Fe<sub>2</sub>AgAl<sub>3</sub> (P4/mmm); MACE-MPA-0 (machine-learned potential); volume 13.1 Å³ per atom
SrPdIn<sub>2</sub>Ga<sub>2</sub> (Cmc2<sub>1</sub>); r2SCAN; volume 22.4 Å³ per atom
HgZn<sub>4</sub>S<sub>3</sub>Te<sub>2</sub> (R3m); SevenNet-l3i5 (machine-learned potential); volume 25.4 Å³ per atom
Ir<sub>5</sub>Rh<sub>4</sub> (Immm); r2SCAN; volume 14.0 Å³ per atom
TiNbCoSi<sub>2</sub> (C2/m); PET-OMat-S (machine-learned potential); volume 14.0 Å³ per atom
V<sub>3</sub>FeN (Cmcm); PBEsol; volume 10.7 Å³ per atom
W<sub>8</sub>Cr (I4/mmm); HSE06; volume 15.4 Å³ per atom
Mg<sub>2</sub>SiGePAs<sub>3</sub> (P1); PBEsol; volume 23.3 Å³ per atom
Cu<sub>4</sub>TiTe<sub>4</sub> (I-42m); PET-OMat-S (machine-learned potential); volume 24.2 Å³ per atom
RuOs<sub>3</sub>Te<sub>4</sub>Se<sub>4</sub> (C2/m); PET-MAD-S 1.6 (machine-learned potential); volume 21.2 Å³ per atom
SrO3 (Aea2); r2SCAN; volume 14.3 Å³ per atom
CrFe<sub>2</sub>Rh<sub>3</sub> (Cmmm); PET-OMat-S (machine-learned potential); volume 13.2 Å³ per atom
Hf<sub>2</sub>Ti<sub>2</sub>BiSb (I4mm); SevenNet-0 (machine-learned potential); volume 21.1 Å³ per atom
CaMgIn (P4/nmm); PBEsol; volume 27.2 Å³ per atom
BaCaMgMoO<sub>6</sub> (F-43m); PBEsol; volume 12.4 Å³ per atom
Y4PdAg2Ga (R-3m); r2SCAN; volume 22.9 Å³ per atom